Relaxed structures from a DFT study of interstitial B at the 90° Shockley partial in Ge (Fd-3m)

They can include metastable forms and reference structures, such as a clean host or a free molecule. Learned potentials proposed many of the starting structures, and made any amorphous part.

The defect in the dipole's cell (BGe576, charge +1), relaxed in r2SCAN:
577
Lattice="19.6782 -19.7375 0.0104 21.9969 19.7375 -0.0297 0 0 16.0607" pbc="T T T"
Ge 20.5 -16.856 0.009
Ge 22.784 -16.017 0.011
Ge 22.69 -13.555 0.007
Ge 18.032 -12.755 0.003
Ge 24.972 -12.689 0.007
Ge 18.011 -10.282 0.004
Ge 24.949 -10.243 0.005
Ge 20.335 -9.458 0.005
Ge 20.374 -6.992 0.009
Ge 27.28 -6.983 0
Ge 15.729 -6.168 0.001
Ge 22.7 -6.166 0.007
Ge 29.591 -6.191 0.014
Ge 8.617 -6.143 0.003
Ge 15.836 -3.695 0.005
Ge 22.826 -3.704 0.007
Ge 3.837 -2.876 0.017
Ge 18.209 -2.886 0.007
Ge 25.162 -2.882 -0.005
Ge 18.516 -0.429 0.016
Ge 25.391 -0.423 0.003
Ge 1.146 0.414 0.03
Ge 20.847 0.412 0.002
Ge 28.12 2.84 -0.013
Ge 7.67 2.921 -0.005
Ge 21.144 2.867 0.007
Ge 14.356 3.017 0.02
Ge 30.541 3.553 0.014
Ge 23.486 3.703 0.005
Ge 16.659 3.759 0.008
Ge 30.629 6.067 -0.019
Ge 16.723 6.197 0.01
Ge 23.608 6.166 0
Ge 19.029 6.997 0.001
Ge 25.947 6.981 -0.003
Ge 19.054 9.447 0.002
Ge 12.158 9.465 -0.013
Ge 25.982 9.451 -0.006
Ge 14.458 10.262 0.013
Ge 21.356 10.276 -0.007
Ge 28.314 10.27 -0.001
Ge 14.431 12.7 0.032
Ge 21.323 12.736 -0.011
Ge 28.293 12.746 -0.011
Ge 16.736 13.471 -0.014
Ge 23.627 13.562 -0.015
Ge 23.53 16.025 -0.016
Ge 29.641 -3.745 0.052
Ge 31.965 -3.049 0.057
Ge 3.506 -0.411 0.082
Ge 7.952 0.451 0.07
Ge 13.925 0.639 0.28
Ge 32.53 -0.752 0.77
Ge 11.603 0.65 1.307
Ge 34.843 -0.688 1.759
Ge 11.038 3.002 1.844
Ge 12.2 -6.09 1.939
Ge 12.239 -3.583 1.875
Ge 8.715 7.071 1.941
Ge 17.021 -16.867 2
Ge 19.322 -16.024 2.011
Ge 19.221 -13.563 2.009
Ge 26.121 -13.521 2
Ge 14.49 -12.813 2.004
Ge 21.527 -12.736 2.011
Ge 14.495 -10.312 2
Ge 21.497 -10.275 2.01
Ge 28.376 -10.243 1.986
Ge 16.833 -9.474 2.013
Ge 30.692 -9.493 2.007
Ge 9.837 -9.446 2.011
Ge 23.802 -9.44 2.014
Ge 30.686 -7.073 2.012
Ge 16.874 -6.991 2.021
Ge 23.836 -6.985 2.016
Ge 9.847 -6.934 2.004
Ge 19.219 -6.177 2.019
Ge 26.148 -6.17 2.009
Ge 5.037 -3.685 2.032
Ge 19.335 -3.707 2.026
Ge 26.242 -3.714 2.018
Ge 35.251 -3.075 2.018
Ge 21.685 -2.882 2.015
Ge 7.361 -2.826 2.041
Ge 14.683 -2.822 1.992
Ge 28.771 -0.455 1.994
Ge 21.919 -0.421 2.028
Ge 17.489 0.416 2.05
Ge 24.261 0.416 2.002
Ge 39.382 0.409 1.983
Ge 4.262 2.89 2.012
Ge 17.715 2.876 2.022
Ge 24.624 2.867 2.014
Ge 34.154 3.497 1.969
Ge 20.035 3.698 2.018
Ge 27.007 3.673 2.02
Ge 6.508 3.772 1.98
Ge 13.268 3.896 2
Ge 34.147 6.027 1.97
Ge 27.111 6.146 2.004
Ge 20.147 6.158 2.012
Ge 13.296 6.304 2.014
Ge 29.48 6.917 2.01
Ge 15.607 7.034 2.014
Ge 22.465 6.991 2.008
Ge 29.505 9.424 1.998
Ge 15.609 9.466 2.019
Ge 22.503 9.456 2.005
Ge 17.91 10.263 2.01
Ge 24.823 10.281 2
Ge 17.875 12.706 2.01
Ge 24.8 12.75 1.998
Ge 20.161 13.545 1.999
Ge 27.121 13.583 1.997
Ge 20.051 15.997 1.985
Ge 22.332 16.843 1.985
Ge 22.029 19.308 1.995
Ge 32.984 -6.304 2.095
Ge 32.971 -3.883 2.118
Ge 28.553 -2.917 2.055
Ge 15.176 -0.387 2.091
Ge 4.678 0.437 2.086
Ge 31.692 2.729 2.066
Ge 7.089 -0.353 2.196
Ge 31.082 0.319 2.386
Ge 11.741 -0.358 3.608
Ge 35.803 0.332 3.827
Ge 11.135 -2.768 3.909
Ge 38.202 -0.448 3.936
Ge 9.885 3.857 3.866
Ge 9.869 6.282 3.927
Ge 20.499 -16.852 4.021
Ge 22.783 -16.012 4.026
Ge 15.717 -13.593 4.008
Ge 22.682 -13.558 4.02
Ge 18.038 -12.757 4.015
Ge 24.973 -12.727 4.017
Ge 11.005 -10.314 4.013
Ge 18.016 -10.287 4.017
Ge 24.937 -10.28 4.018
Ge 20.339 -9.463 4.018
Ge 27.232 -9.463 4.003
Ge 13.332 -9.439 4
Ge 20.379 -6.998 4.022
Ge 27.237 -7.033 4.017
Ge 13.353 -6.932 3.981
Ge 29.549 -6.305 4.02
Ge 22.699 -6.168 4.023
Ge 8.687 -6.059 4.022
Ge 15.715 -6.138 4.026
Ge 29.578 -3.898 4.04
Ge 15.797 -3.655 4.039
Ge 22.81 -3.707 4.025
Ge 8.676 -3.536 4.019
Ge 3.801 -2.881 4.026
Ge 18.193 -2.872 4.039
Ge 25.13 -2.883 4.024
Ge 3.479 -0.417 4.033
Ge 25.346 -0.424 4.01
Ge 1.152 0.422 4.01
Ge 27.665 0.377 3.986
Ge 28.151 2.813 4.038
Ge 35.476 2.802 3.957
Ge 14.288 2.908 3.986
Ge 21.153 2.867 4.028
Ge 7.619 3.021 4.015
Ge 16.6 3.708 4.021
Ge 23.496 3.702 4.022
Ge 37.797 3.672 3.974
Ge 30.637 6.074 4.048
Ge 16.696 6.165 4.022
Ge 23.617 6.171 4.014
Ge 32.993 6.911 3.99
Ge 19.007 6.975 4.016
Ge 25.958 6.992 4.008
Ge 12.159 7.072 4.02
Ge 19.04 9.428 4.015
Ge 12.152 9.492 4.027
Ge 26.001 9.469 4.004
Ge 14.471 10.235 4.042
Ge 21.342 10.267 4.012
Ge 28.342 10.294 3.999
Ge 21.312 12.727 4.008
Ge 28.343 12.792 3.996
Ge 16.733 13.497 4.031
Ge 23.614 13.555 4.001
Ge 23.5 16.015 3.997
Ge 18.909 16.833 3.997
Ge 36.347 -3.802 4.058
Ge 18.485 -0.414 4.107
Ge 14.032 0.444 4.069
Ge 20.847 0.411 4.068
Ge 30.597 3.567 4.105
Ge 14.455 12.657 4.074
Ge 31.817 -3.021 4.166
Ge 8.054 0.633 4.297
Ge 31.23 -0.668 4.682
Ge 10.361 0.641 5.341
Ge 28.932 -0.639 5.792
Ge 34.915 -0.467 5.934
Ge 39.358 0.401 5.947
Ge 10.919 2.984 5.874
Ge 17.006 -16.872 6.021
Ge 19.311 -16.034 6.029
Ge 19.215 -13.57 6.028
Ge 26.118 -13.505 6.04
Ge 14.546 -12.75 6.016
Ge 21.522 -12.744 6.03
Ge 14.525 -10.269 6.006
Ge 21.49 -10.283 6.03
Ge 28.384 -10.252 6.008
Ge 16.858 -9.452 6.022
Ge 23.795 -9.456 6.026
Ge 30.686 -9.456 6.044
Ge 9.838 -9.449 6.022
Ge 16.894 -6.98 6.024
Ge 23.823 -7.005 6.033
Ge 9.847 -6.942 6.025
Ge 19.237 -6.17 6.03
Ge 26.129 -6.2 6.028
Ge 12.195 -6.096 6.005
Ge 26.198 -3.761 6.036
Ge 5.02 -3.7 6.018
Ge 19.358 -3.707 6.037
Ge 12.226 -3.593 5.983
Ge 28.501 -3.02 6.027
Ge 21.71 -2.878 6.043
Ge 35.171 -2.939 6.029
Ge 7.326 -2.819 6.013
Ge 24.332 0.417 6.047
Ge 4.263 2.903 6.025
Ge 17.695 2.87 6.034
Ge 24.633 2.874 6.031
Ge 13.228 3.745 6.003
Ge 20.024 3.692 6.027
Ge 27.005 3.685 6.027
Ge 34.306 3.652 6.003
Ge 6.516 3.796 6.043
Ge 34.225 6.131 5.995
Ge 13.263 6.192 6.014
Ge 20.141 6.155 6.024
Ge 27.108 6.157 6.018
Ge 15.573 6.984 6.032
Ge 22.461 6.986 6.018
Ge 29.464 6.958 6.027
Ge 8.729 7.052 5.962
Ge 15.595 9.425 6.049
Ge 29.498 9.45 6.013
Ge 22.501 9.45 6.016
Ge 17.9 10.235 6.026
Ge 24.82 10.275 6.009
Ge 17.879 12.678 6.025
Ge 24.794 12.742 6.005
Ge 20.156 13.55 6.014
Ge 27.111 13.573 5.996
Ge 20.051 16.01 6.018
Ge 22.338 16.848 6.01
Ge 22.044 19.318 5.984
Ge 30.682 -7.034 6.056
Ge 32.987 -6.272 6.084
Ge 14.637 -2.821 6.07
Ge 6.809 -0.381 6.124
Ge 21.993 -0.422 6.054
Ge 4.508 0.435 6.063
Ge 17.305 0.424 6.11
Ge 31.981 2.79 6.092
Ge 32.949 -3.851 6.163
Ge 14.885 -0.351 6.211
Ge 32.627 0.378 6.347
Ge 10.23 -0.388 7.619
Ge 10.859 -2.802 7.914
Ge 27.988 0.344 7.921
Ge 36.022 0.353 7.937
Ge 9.886 3.846 7.915
Ge 20.498 -16.853 8.04
Ge 22.782 -16.016 8.042
Ge 15.727 -13.573 8.031
Ge 22.691 -13.554 8.039
Ge 18.046 -12.742 8.037
Ge 24.972 -12.687 8.039
Ge 11.008 -10.298 8.033
Ge 18.021 -10.271 8.037
Ge 24.95 -10.242 8.038
Ge 13.345 -9.458 8.016
Ge 20.344 -9.45 8.039
Ge 27.253 -9.422 8.016
Ge 13.38 -6.969 7.997
Ge 20.385 -6.984 8.044
Ge 27.284 -6.979 8.036
Ge 15.734 -6.163 8.032
Ge 22.712 -6.159 8.045
Ge 8.618 -6.141 8.029
Ge 36.292 -3.798 8.036
Ge 8.535 -3.664 8.023
Ge 15.84 -3.692 8.037
Ge 3.839 -2.874 8.044
Ge 18.214 -2.883 8.04
Ge 18.52 -0.428 8.047
Ge 25.55 -0.429 7.992
Ge 38.335 -0.441 7.984
Ge 20.854 0.412 8.033
Ge 28.209 2.816 7.994
Ge 35.508 2.799 8.016
Ge 7.669 2.922 8.026
Ge 21.146 2.867 8.035
Ge 30.625 3.576 8.04
Ge 23.488 3.703 8.03
Ge 37.812 3.693 8.014
Ge 16.654 3.76 8.039
Ge 30.65 6.087 8.018
Ge 16.72 6.197 8.04
Ge 23.606 6.167 8.027
Ge 9.861 6.27 7.972
Ge 32.998 6.933 8.001
Ge 12.161 7.046 8.017
Ge 19.027 6.996 8.032
Ge 25.944 6.983 8.02
Ge 19.055 9.444 8.033
Ge 12.155 9.471 8.029
Ge 25.982 9.455 8.018
Ge 21.355 10.279 8.023
Ge 28.308 10.289 8.007
Ge 21.324 12.739 8.02
Ge 28.29 12.76 8.006
Ge 16.725 13.501 8.015
Ge 23.628 13.566 8.015
Ge 23.532 16.027 8.012
Ge 18.876 16.825 8.023
Ge 29.592 -6.178 8.066
Ge 22.843 -3.695 8.057
Ge 29.638 -3.729 8.073
Ge 25.187 -2.877 8.064
Ge 3.506 -0.409 8.107
Ge 1.146 0.417 8.053
Ge 7.952 0.452 8.1
Ge 14.352 3.017 8.051
Ge 14.461 10.255 8.055
Ge 14.435 12.689 8.087
Ge 31.957 -3.011 8.252
Ge 13.919 0.639 8.311
Ge 32.485 -0.622 8.616
Ge 11.6 0.65 9.34
Ge 34.769 -0.659 9.781
Ge 12.239 -3.579 9.905
Ge 11.036 3.002 9.876
Ge 17.033 -16.863 10.043
Ge 19.331 -16.018 10.05
Ge 19.228 -13.557 10.044
Ge 26.122 -13.518 10.032
Ge 14.503 -12.798 10.038
Ge 21.533 -12.729 10.044
Ge 14.503 -10.3 10.033
Ge 21.507 -10.267 10.044
Ge 28.379 -10.236 10.022
Ge 16.84 -9.466 10.046
Ge 30.688 -9.473 10.047
Ge 9.838 -9.431 10.039
Ge 23.813 -9.429 10.048
Ge 9.848 -6.923 10.033
Ge 12.202 -6.084 9.969
Ge 14.682 -2.819 10.021
Ge 21.97 -0.418 10.033
Ge 24.34 0.409 9.985
Ge 39.391 0.413 10
Ge 4.262 2.891 10.043
Ge 17.714 2.877 10.05
Ge 24.645 2.867 10.023
Ge 34.172 3.536 10.014
Ge 20.035 3.698 10.044
Ge 27.03 3.661 10.009
Ge 6.508 3.774 10.011
Ge 13.267 3.896 10.031
Ge 27.118 6.146 10.014
Ge 34.16 6.057 10.007
Ge 20.147 6.157 10.04
Ge 13.296 6.303 10.045
Ge 15.608 7.029 10.046
Ge 22.465 6.992 10.034
Ge 29.463 6.99 9.998
Ge 8.715 7.077 9.975
Ge 22.505 9.456 10.032
Ge 29.493 9.474 10.005
Ge 17.911 10.265 10.035
Ge 24.824 10.283 10.026
Ge 17.875 12.71 10.03
Ge 24.802 12.751 10.025
Ge 20.16 13.549 10.027
Ge 27.122 13.585 10.023
Ge 20.061 16.004 10.014
Ge 22.341 16.846 10.014
Ge 22.034 19.311 10.018
Ge 16.88 -6.984 10.052
Ge 23.855 -6.973 10.052
Ge 30.688 -7.05 10.072
Ge 32.979 -6.271 10.124
Ge 19.225 -6.171 10.051
Ge 26.17 -6.151 10.051
Ge 5.04 -3.684 10.059
Ge 19.342 -3.701 10.059
Ge 26.316 -3.699 10.079
Ge 35.154 -3.06 10.068
Ge 21.694 -2.877 10.053
Ge 28.653 -2.911 10.138
Ge 7.363 -2.825 10.069
Ge 28.867 -0.452 10.075
Ge 15.174 -0.386 10.12
Ge 4.676 0.438 10.115
Ge 17.487 0.418 10.075
Ge 31.717 2.789 10.128
Ge 15.614 9.457 10.055
Ge 7.088 -0.353 10.225
Ge 32.865 -3.86 10.381
Ge 31.183 0.353 10.452
Ge 11.74 -0.358 11.64
Ge 35.825 0.334 11.816
Ge 11.134 -2.767 11.94
Ge 9.885 3.857 11.897
Ge 15.715 -13.598 12.042
Ge 18.037 -12.758 12.049
Ge 24.985 -12.706 12.049
Ge 11.009 -10.29 12.045
Ge 18.018 -10.287 12.049
Ge 24.963 -10.251 12.05
Ge 13.336 -9.427 12.03
Ge 27.261 -9.412 12.036
Ge 13.356 -6.924 12.012
Ge 36.362 -3.802 12.047
Ge 25.354 -0.42 12.03
Ge 38.226 -0.438 11.961
Ge 1.154 0.423 12.037
Ge 27.671 0.389 12.032
Ge 35.466 2.794 11.996
Ge 14.29 2.907 12.015
Ge 21.158 2.869 12.048
Ge 7.618 3.021 12.045
Ge 23.503 3.699 12.033
Ge 37.792 3.667 12.016
Ge 23.62 6.169 12.036
Ge 30.617 6.209 12.021
Ge 9.87 6.282 11.957
Ge 32.994 6.945 12.015
Ge 19.01 6.975 12.044
Ge 25.961 6.989 12.024
Ge 12.16 7.073 12.049
Ge 19.043 9.428 12.04
Ge 26.002 9.468 12.028
Ge 21.346 10.265 12.039
Ge 28.34 10.304 12.029
Ge 21.315 12.726 12.034
Ge 28.341 12.799 12.027
Ge 16.728 13.495 12.043
Ge 23.617 13.554 12.03
Ge 23.509 16.014 12.024
Ge 18.92 16.84 12.018
Ge 20.509 -16.848 12.056
Ge 22.792 -16.003 12.059
Ge 22.694 -13.545 12.052
Ge 20.341 -9.461 12.05
Ge 20.383 -6.995 12.053
Ge 27.303 -6.967 12.054
Ge 22.705 -6.163 12.054
Ge 8.687 -6.056 12.054
Ge 15.716 -6.134 12.056
Ge 29.606 -6.148 12.066
Ge 15.795 -3.651 12.068
Ge 22.827 -3.704 12.058
Ge 29.919 -3.708 12.092
Ge 8.675 -3.534 12.05
Ge 3.808 -2.885 12.056
Ge 18.189 -2.868 12.065
Ge 25.155 -2.879 12.058
Ge 32.534 -1.086 12.118
Ge 3.48 -0.419 12.063
Ge 18.496 -0.412 12.123
Ge 14.032 0.444 12.099
Ge 20.863 0.412 12.071
Ge 28.138 2.842 12.052
Ge 16.602 3.706 12.052
Ge 30.519 3.754 12.053
Ge 16.699 6.162 12.053
Ge 12.155 9.493 12.056
Ge 14.473 10.237 12.071
Ge 14.446 12.656 12.096
B 31.921 -3.114 12.155
Ge 8.051 0.632 12.328
Ge 30.787 0.495 13.247
Ge 10.359 0.64 13.372
Ge 32.867 -3.805 13.916
Ge 35.001 -0.591 13.905
Ge 10.92 2.983 13.904
Ge 14.511 -12.786 14.043
Ge 14.506 -10.293 14.035
Ge 28.388 -10.248 14.034
Ge 12.194 -6.095 14.036
Ge 12.224 -3.591 14.014
Ge 28.613 -2.985 14.038
Ge 35.168 -3.045 14.028
Ge 7.325 -2.821 14.047
Ge 28.728 -0.55 14.042
Ge 39.375 0.396 13.978
Ge 31.729 2.804 14.007
Ge 34.192 3.549 14.012
Ge 13.23 3.742 14.032
Ge 26.981 3.701 14.044
Ge 34.176 6.074 14.017
Ge 13.266 6.189 14.041
Ge 27.103 6.169 14.044
Ge 22.467 6.982 14.046
Ge 8.731 7.055 13.99
Ge 22.503 9.447 14.045
Ge 29.491 9.463 14.049
Ge 17.903 10.233 14.05
Ge 24.824 10.269 14.039
Ge 17.879 12.676 14.039
Ge 24.795 12.737 14.035
Ge 20.158 13.545 14.039
Ge 27.113 13.565 14.034
Ge 20.066 16.005 14.031
Ge 22.349 16.847 14.036
Ge 22.056 19.317 14.017
Ge 17.01 -16.879 14.054
Ge 19.314 -16.034 14.061
Ge 19.217 -13.57 14.059
Ge 26.121 -13.503 14.07
Ge 21.524 -12.74 14.06
Ge 21.496 -10.278 14.06
Ge 16.843 -9.468 14.052
Ge 30.687 -9.452 14.068
Ge 9.835 -9.445 14.057
Ge 23.803 -9.445 14.054
Ge 16.885 -6.991 14.053
Ge 23.837 -6.991 14.061
Ge 30.692 -7.03 14.064
Ge 9.846 -6.939 14.058
Ge 19.228 -6.177 14.057
Ge 26.146 -6.174 14.053
Ge 32.981 -6.233 14.095
Ge 5.021 -3.705 14.054
Ge 19.347 -3.711 14.061
Ge 26.278 -3.731 14.05
Ge 21.695 -2.88 14.061
Ge 14.636 -2.82 14.1
Ge 21.972 -0.422 14.071
Ge 4.505 0.434 14.095
Ge 17.314 0.423 14.132
Ge 24.297 0.423 14.055
Ge 4.267 2.903 14.056
Ge 17.701 2.87 14.063
Ge 24.616 2.878 14.055
Ge 20.031 3.691 14.053
Ge 6.519 3.797 14.073
Ge 20.144 6.155 14.053
Ge 15.575 6.982 14.062
Ge 29.456 6.979 14.053
Ge 15.598 9.423 14.075
Ge 6.807 -0.382 14.157
Ge 14.891 -0.35 14.238
Ge 32.853 0.353 14.647
Ge 10.23 -0.389 15.65
Ge 10.858 -2.803 15.947
Ge 36.047 0.31 15.947
Ge 9.888 3.845 15.944
Ge 13.336 -9.47 16.045
Ge 27.251 -9.425 16.042
Ge 13.376 -6.977 16.026
Ge 36.322 -3.84 16.035
Ge 38.361 -0.458 16.016
Ge 27.729 0.399 16.039
Ge 35.469 2.746 16.021
Ge 37.78 3.671 16.028
Ge 9.863 6.268 15.999
Ge 32.98 6.908 16.028
Ge 12.163 7.041 16.043
Ge 18.895 16.811 16.032
Ge 15.708 -13.592 16.056
Ge 11 -10.315 16.061
Ge 8.534 -3.666 16.057
